Computed values

10^18.33 cm⁻³ Be-doped GaAs from growth at 500 °C and anion share 0.5 by VASP (PBEsol with hybrid band edges) → log10 of the holes per cm³ 18.33, acceptor level 0.0202 eV, log10 of the compensating charge per cm³ 12.67, supersaturation -0.290 eV
antiperovskite Ca$_3$PbO (Pm-3m, cubic) by DFT (PBEsol) → density 5.16 g/cm³, states at Fermi level 0.01 per eV per atom
calcium nitride (P-3m1, trigonal) by DFT (r2SCAN) → formation energy -0.9 eV per atom [lab value: Ca3N2 (Ia-3): formation enthalpy = -439.6 kJ/mol (298 K)]
ZrNi$_2$P$_2$ (P-3m1, trigonal), (11-20) face by learned potential, on a structure that it relaxed and DFT didn't → adsorption energy of H by a learned potential, which relaxed the structure -0.29 eV, adsorption energy of OH by a learned potential, which relaxed the structure -1.10 eV, adsorption energy of H less that of OH by a learned potential, which relaxed the structure 0.81 eV